First-principles data

amorphous Si3N4 with 4.3 NH2 and 4.3 NH per 100 Å² of surface, bis(ethylcyclopentadienyl)ruthenium adsorbed on a full inhibitor layer of 1,2,4-triazole (bound by triazole + NH2* → C2H2N3* + NH3; 3.4 per nm²), less one molecule per cell,, 1.16 nm² slab cell, gas phase at 10 Pa | transition-state theory on HSE06-D3(BJ)//r2SCAN+rVV10 (remark: not checked against measurements; one patch of a glass that a learned potential made; the slab has a lower form; with estimated vibrations) | log10 of the equilibrium fractional coverage by the intact molecule, ignoring reactions (250 °C) -4.3
a 2-atom Sn cluster on bare MgO(100), lowest form found, unreacted with the surface | rev-vdW-DF2 (remark: the same calculation in r2SCAN+rVV10 missed its lab check) | binding energy per atom against isolated adatoms (positive if bound) 0.95 eV | energy to detach one atom as an isolated adatom 1.90 eV
a-InGaZnO4 (cooling rate 3 K/ps), Zn atom (bonded to 4 O; 3.41 Å from the defect) at interstitial H (charge -1; as a hydroxyl; nearest metals Ga at 2.4 Å, In at 2.6 Å, Ga at 2.7 Å, Ga at 2.9 Å and Zn at 3.1 Å) | HSE06 on r2SCAN geometries (remark: such values missed their lab check; a learned potential made the glass; metals trap two of the electrons, and in HSE06 such forms are almost never as stable as charge +1) | quadrupole coupling C_Q of ⁶⁷Zn -22.9 MHz
hydroxylated m-HfO2(-111) with 2.3 terminal and 2.3 bridging OH groups per nm², band of the O-H stretch of hydrogen-bonded OH bonded to two Hf (one mode per cell) at the reacting site after the step OH* + EtSH → SEt* + H2O, simulation cell of 1.3 nm² | PBEsol (remark: such values missed their lab check in r2SCAN+rVV10; the product may have lower forms) | harmonic wavenumber 2829 cm-1
single Au atom on freestanding 1T-HfSe2 monolayer with one Se vacancy in the top Se layer | rev-vdW-DF2 on r2SCAN+rVV10 geometries (remark: not checked against measurements) | barrier to pass through the sheet from where it lands (from above) 3.44 eV | barrier to pass through the sheet from where it lands (from below) 0.70 eV
a vacancy of N at the 180° domain wall on (21-30) in wurtzite AlN, an IDB* with a kink every 2½ cells, whose step moves those kinks, charge +1, one defect per 123 Å² of wall | PBEsol on r2SCAN+rVV10 geometries (remark: not checked against measurements) | barrier for the same area of wall without the defect 1.397 eV
Sn2Au7Rb4 (space group R-3m), at the r2SCAN equilibrium geometry | r2SCAN+SOC + Boltzmann transport with a constant relaxation time (remark: the same calculation in r2SCAN missed its lab check on Hall coefficients for a constant mean free path) | ordinary weak-field Hall coefficient at 295 K (negative if electron-like) (field along a) -3.25 ×10⁻¹⁰ m³/C | ordinary weak-field Hall coefficient at 295 K (negative if electron-like) (field along c) -30.0 ×10⁻¹⁰ m³/C | ordinary weak-field Hall coefficient at 295 K (negative if electron-like) (averaged over directions) -12.2 ×10⁻¹⁰ m³/C
elementary step HCOOH* → CHOH* + O* on Cl-covered Mo(110) with 8.9 preadsorbed Cl atoms per nm², A = 1.12 nm² | harmonic transition-state theory on r2SCAN+rVV10//rev-vdW-DF2 (remark: the same calculation in rev-vdW-DF2 missed its lab check on clean surfaces' barriers; the layer rearranges into a higher form than its reference, and a lower one may exist; any barrier to entering the layer is left out) | log10 of the reaction probability per collision from the gas (300 °C, if the layer doesn't block it) -5.1
gas-phase dissociative ionization e⁻ + i-C3F7OCH3 → CH3OCFCF3 + CF3⁺ + 2 e⁻, parent molecule: heptafluoroisopropyl methyl ether | ωB97M-V//ωB97X-D3(BJ) | thermochemical threshold energy at 0 K 12.74 eV
fluorinated wurtzite ZnO(10-10), with 11.9 F per nm², O atom (in ClMoO2; bonded to Mo) of reacted MoO2Cl2 (split into ClMoO2 (on F, O and Zn) and Cl (on Zn)), adsorbed at a surface density of 0.75 × 10¹⁴ per cm² | PBEsol ΔSCF on r2SCAN+rVV10 geometries (remark: not checked against measurements; the surface is metastable, as it has a lower form; other products may be lower; less sure, as electrons probably drifted into a level that the hole pulls down) | core-level O 1s binding-energy shift (relative to O bonded to Mo in gaseous MoO2Cl2) -0.66 eV
Si–N bond cleavage in Si(CH3)(NH2)2-NHSiH3 (a cluster model of SiCN) by F⁻ in aqueous solution, associative pathway, 3 additional explicit waters, etchant concentration 1 mol/L | ωB97M-V/SMD//B3LYP-D4 (remark: this method missed its lab check; ωB97M-V's Si-N barriers are far below those from measured etch rates) | Gibbs energy barrier at 25 °C (largest rise from the reactants or any minimum reached first) 91.3 kJ/mol | log10 of the Eyring rate per bond in s⁻¹ (25 °C, 1 mol/L of etchant) -3.2 | log10 of the second-order Eyring rate constant per bond in L mol⁻¹ s⁻¹ (25 °C, dilute limit) -3.2
hydroxylated α-cristobalite SiO2(101) with 4.9 single silanols per nm², reaction O-H* + VO(OiPr)3 → O-VO(OiPr)2* + iPrOH (first ligand exchange), surface supercell of 1.63 nm² | HSE06-D3(BJ)//r2SCAN+rVV10 (remark: r2SCAN+rVV10 missed its lab check on barriers) | activation barrier (from the adsorbed state) 0.81 eV | transition-state energy (relative to the separated reactants) -0.63 eV | reverse barrier (from the adsorbed products) 0.12 eV | overall barrier (largest rise from any state to a later one, desorption included) 0.81 eV
gaseous Ca(iPr-amd)2, iPr-amd: N,N'-diisopropylacetamidinato | PBE0-D3(BJ) | Ca-N distance (centre to ligand) 2.322 Å | intrinsic atomic orbital charge on the central Ca 1.74 e | Bader charge on the central Ca 1.60 e
wurtzite GaN with Y on 33.3% of the cation sites, (0001) film at -2% biaxial strain, one quasi-random Ga32Y16N48 cell | LDA (remark: not checked against measurements) | static permittivity perpendicular to c (at fixed strain) 11.78 | static permittivity along c (at fixed strain) 13.93
anatase TiO2(101) with 7.8 HBr per nm² adsorbed on the clean surface, removal of one surface atom as TiBr4(g), cell area 1.16 nm² | HSE06//r2SCAN+rVV10 (remark: not checked against measurements; a rebuilt layer, which a real surface needn't reach; an upper bound) | removal energy (at the easiest site found, with any ligands taken from the surface) 1.91 eV
3C-SiC (space group F-43m), interstitial B, charge +3, no free-carrier scattering, 1e20 defects/cm³ | PBEsol (partly with r2SCAN force constants) + T-matrix and Boltzmann transport (remark: the same calculation in r2SCAN missed its lab check on dopants that give free carriers; the defect's scattering is probably a little low; may not be converged in the phonon mesh) | reduction of the lattice thermal conductivity at 300 K 32 % | added thermal resistivity at 300 K 0.99 m K/kW
gaseous BF3(py), name: trifluoro(pyridine)boron | ωB97M-V//ωB97X-D3(BJ) | C 2p share of the orbital emptied by vertical ionization 97 % | root-mean-square radius of the orbital emptied by vertical ionization 1.7 Å
the gas-phase dissociative ionization e⁻ + GeMe(NH2)3 → GeMe(NH2)2⁺ + NH2 + 2 e⁻ | B2GP-PLYP-D3(BJ)//ωB97X-D3(BJ) (remark: not checked against measurements) | thermochemical threshold energy at 0 K 9.58 eV
ordered inverse spinel SnZn2O4 (space group P4122), Pb_{Zn} center, 4c Wyckoff site, 4 O neighbors, mean distance 1.99 Å | r2SCAN with HSE06 band edges | zero phonon line (electron capture at charge +2) 1.77 eV | relaxation energy (electron capture at charge +2) 0.79 eV | mean phonon energy (electron capture at charge +2) 68 meV | lower bound on the Huang Rhys factor (electron capture at charge +2) 11.6 | classical barrier to nonradiative capture (electron capture at charge +2) 0.31 eV | emission width at 300 K (electron capture at charge +2) 0.59 eV
gaseous Y(SH)2⁺, singlet, cation of: bis(sulfanyl)yttrium | ωB97X-D3(BJ) | zero-point energy 0.470 eV | lowest harmonic wavenumber 103 cm-1 | highest harmonic wavenumber 2731 cm-1
Ta(NtBu)(NEt2)3 adsorbed on bare C54-TiSi2(001), coverage 0.64 per nm², reacted: split into TaC12H29N3 (on Si and Ti) and C4H10N (on Si and Ti), 1 Ta-N bond opened | r2SCAN+rVV10 (remark: not checked against measurements; the thin slab distorts; the surface is metastable, as it has a lower form; other products may be lower) | reactive adsorption energy from the gas (negative if exothermic) -3.26 eV
isolated Rh atom on a suspended pristine 1H-MoTe2 monolayer, at the relaxed adatom position | r2SCAN+rVV10 | Bader charge of Rh -0.25 e | Hirshfeld moment of Rh 0.53 μB | net spin moment 1 μB | shortest Rh-Te distance 2.49 Å | shortest Rh-Mo distance 2.89 Å
a-Al3O3N, one Ar atom, lowest-energy interstitial site of one cell, centre 2.08 Å from the nearest pristine host atom, shortest contact with the host Ar···Al 2.39 Å | rev-vdW-DF2 on r2SCAN+rVV10 geometries (remark: not checked against measurements; a learned potential made the glass) | solution energy (from the free gas, negative if bound) 2.38 eV
polar orthorhombic (Pca21) Hf0.5Zr0.5O2 with La on 6.25% of the cation sites, Ga on 6.25% of the cation sites and compensating vacancies on 3.12% of the O sites, stress-free, one quasi-random Hf14Zr14La2Ga2O62 cell, single domain, axis 1 the long one and 3 along the polarization as counted from fluorite | LDA (remark: not checked against measurements) | piezoelectric constant d33 -3.3 pm/V | piezoelectric constant d31 0.3 pm/V | piezoelectric constant d32 -2.8 pm/V | piezoelectric constant d15 -0.4 pm/V | piezoelectric constant d24 6.4 pm/V | piezoelectric constant d33,f of a clamped film (along c) -4.26 pm/V
amorphous Ta2O5 with 4.7 OH per nm², reaction O-H* + HfCp(OMe)3 → O-Hf(C5H5)(OMe)2* + MeOH (HfCp(OMe)3 = (cyclopentadienyl)trimethoxohafnium), 1.27 nm² cell, gas at 10 Pa | transition-state theory on ωB97M-V//r2SCAN+rVV10 (remark: r2SCAN+rVV10 missed its lab check on sticking probabilities; includes a rearrangement of the surface; one patch of a glass that a learned potential made; the slab has a lower form; with estimated vibrations) | log10 of the net rate per site in s⁻¹, ignoring competing reactions (150 °C) 4.1 | log10 of the net rate per site in s⁻¹, ignoring competing reactions (250 °C) 4.1 | log10 of the net rate per site in s⁻¹, ignoring competing reactions (350 °C) 4.1 | log10 of the net rate per site in s⁻¹, ignoring competing reactions (450 °C) 4.0
ordered Hf0.5Zr0.5O2 (space group Pc), C_{O} center, polar orthorhombic phase, Hf and Zr in alternate (001) planes, charge +3, spin 1/2, on the O site with 2 Hf and 2 Zr at a mean 2.19 Å, about C1 symmetry, nucleus: Hf with 7 O at 2.03 to 2.25 Å, 3.2 Å from the atom with the most spin | PBEsol on HSE06 geometries | net spin on the atom (in its Voronoi cell) 0.014 electrons
gaseous HfBr, name: hafnium monobromide | binary-encounter-Bethe (BEB) theory on Hartree-Fock orbitals with an ωB97M-V threshold (remark: not checked against measurements; its ionization threshold is unsure; Hartree-Fock's electronic state may differ from DFT's) | total electron-impact ionization cross section at 50 eV 9.91 Å² | total electron-impact ionization cross section at 70 eV 9.67 Å² | total electron-impact ionization cross section at 100 eV 8.84 Å² | total electron-impact ionization cross section at 200 eV 6.49 Å² | total electron-impact ionization cross section at 500 eV 3.62 Å² | total electron-impact ionization cross section at 1000 eV 2.15 Å²
Si, Pd_{Si}-H_{i} pair, total magnetic moment 0 μB for q = +1 and 1 μB for q = 0 | HSE06 (remark: such energies were too low in their lab check) | vertical emission energy if radiative (electron capture at charge +1) 0.59 eV | vertical photoionization energy (electron release from charge 0) 0.83 eV | vertical emission energy if radiative (hole capture at charge 0) 0.31 eV | vertical photoionization energy (hole release from charge +1) 0.55 eV
α-SnO (space group P4/nmm), interstitial Ti | r2SCAN+rVV10 (remark: the spin is unsure; a lower state may be missing) | unpaired electrons (charge +2) 0.0 | unpaired electrons (charge +1) 1 | local moment on the Ti atom (charge +1, in its PAW sphere) 0.10 μB
dissociation of Al(N(CH3)2)Cl2* into AlCl2* and N(CH3)2* on Al-terminated Al3Ta(110) | harmonic transition-state theory on r2SCAN+rVV10//rev-vdW-DF2 (remark: the same calculation in rev-vdW-DF2 missed its lab check on barriers) | log10 of the forward rate constant in s⁻¹ (200 °C) 0.5 | log10 of the forward rate constant in s⁻¹ (300 °C) 2.8 | log10 of the forward rate constant in s⁻¹ (400 °C) 4.4 | log10 of the backward rate constant in s⁻¹ (300 °C, per site at unit coverages) 8.5 | log10 of the reaction probability per collision from the gas (300 °C) 0.0
reactant complex of the gas-phase oxidative addition Ru(PhEt) + CH3CH2I → Ru(C2H5)(PhEt)I, triplet; PhEt: ethylbenzene | ωB97X-D3(BJ) | total Hirshfeld charge on the first reactant's atoms -0.12 e | net spin population on the first reactant's atoms 1.84
gaseous (SiMeCl2)2, name: 1,1,2,2-tetrachloro-1,2-dimethyldisilane | ωB97M-V//ωB97X-D3(BJ) | Si 3p share of the extra electron's orbital in the relaxed anion 42 % | Cl 3p share of the extra electron's orbital in the relaxed anion 24 % | Si 3s share of the extra electron's orbital in the relaxed anion 22 % | share of the extra electron's orbital in the relaxed anion that lies outside the free atoms' occupied shells 8 % | root-mean-square radius of the extra electron's orbital in the relaxed anion 2.3 Å